Calculated properties

* bare Cu(100), surface Cu atom (bonded to 8 Cu, and to 2 Si of the adsorbate; 0.1 Å above the adsorbate-free surface's top heavy atom) beside reacted Si2H6 (split into 2 × SiH3 (on Cu)), coverage 0.99 per nm²: PBEsol ΔSCF on r²SCAN+rVV10 geometries (remark: its lab check passed, but had no case like this; other products may be lower) BE(Cu 2p3/2) relative to the Fermi edge with single-line experimental calibration 933.20 eV, XPS chemical shift of Cu 2p3/2 from the substrate component 0.39 eV
* Sc substituting for one Mo atom 4.0 Å beneath the stepped Mo(321) surface: rev-vdW-DF2 Sc height above the topmost atoms of the clean surface -4.00 Å, Δr(Sc) relative to the lattice site 0.01 Å, Sc–Mo nearest-neighbour distance 2.76 Å, Bader charge on Sc 1.20 e, largest host-lattice atomic displacement u_max 0.09 Å